Calculated properties

Formula & Symmetry & System & Method & Remark & Result \\
\hline
InGaAl2N4 & Cm & (010) face, 6.5-Å-thick slab & DFT (r2SCAN) & - & average nearest-neighbor distance 1.872 Å; film thickness measured between the outermost atomic centers 5.141 Å; minimum interatomic distance 1.786 Å \\
W4GeSi7 & Amm2 & As on the Si site (site 3 of 5), substituted fraction x = 1/14 & revPBE & doubtful: it includes the strain energy of another functional's geometry & energy of substitution 1.19 eV \\
Be4TeSe3 & P-43m & - & DFT-PBEsol & - & atomic volume 18.1 Å^3/atom \\
Ga4As3P & P-43m & neutral vacancy on the P sublattice, calculated in a cell of 32 atoms & DFT-PBE & doubtful & total spin moment per cell 0.331 μ_B; maximum site-projected spin moment 0.037 μ_B \\